Computed values

| Formula | Space group | Method | K$_0$ [GPa] |
|---|---|---|---|
| CsSrPSeS$_3$ | #62 | r2SCAN+rVV10 | 20 |
| Na2TlYO4 | P2/m | r2SCAN meta-GGA | 88 |
| LiNbO3-type ZnTiO$_3$ | - | r2SCAN meta-GGA | 195 |
| YPd2Cd | Fm-3m | r2SCAN meta-GGA | 108 |